Simulation summary

Calculations on Ba3ZrTi2O9 (space group P4/mmm) (+3% shear strain between [110] and [001]) with MACE-MPA-0 (machine-learned potential) yield a shearing stress of 2.860 GPa.
Calculations on Sr₂NiMoO₆ (strontium nickel molybdate) (space group Fm3̄m, cubic) (+1.5% shear strain between [001] and [110]) with DFT-PBEsol yield a shearing stress of 1.168 GPa.
With DFT-PBE, we obtain for Mn₂CoGaN (space group P4/mmm, tetragonal) (+6.75% shear strain between [100] and [001]) (remark: doubtful) a shearing stress of 4.789 GPa.
With PET-OMat-S (machine-learned potential), we obtain for K₃TaNb₂O₉ (space group P4mm, tetragonal) (+3% shear strain between [110] and [001]) a shearing stress of 2.131 GPa.
With DFT-PBEsol, we obtain for ordered In₀.₆₂₅Ga₀.₃₇₅ (space group Pmmm, orthorhombic) (+6.75% shear strain between [001] and [010]) a shearing stress of 0.592 GPa.